Computed values

ZrTi2Rh (space group Immm, No. 71) was studied in DFT (r2SCAN), where its imaginary part of the interband dielectric function at 0.5 eV equals 61, its imaginary part of the interband dielectric function at 0.75 eV equals 49, its imaginary part of the interband dielectric function at 1 eV equals 47, its imaginary part of the interband dielectric function at 1.25 eV equals 41, its imaginary part of the interband dielectric function at 1.5 eV equals 34 and its imaginary part of the interband dielectric function at 2 eV equals 25.
Within DFT (r2SCAN), AgH3C5O3S (space group P-1) is found to have a CBM effective mass of 7.00 m_0.